Simulation summary

Calculations on Co12Ag3Pd in P-6m2 with DFT-r2SCAN (remark: doubtful: it includes the strain energy of another functional's geometry) yield a ΔE_f of 0.2 eV atom⁻¹.
Calculations on lutetium polonide (LuPo) in Fm-3m, No. 225 with DFT-r2SCAN (remark: doubtful) yield a ΔE_f of -0.8 eV atom⁻¹.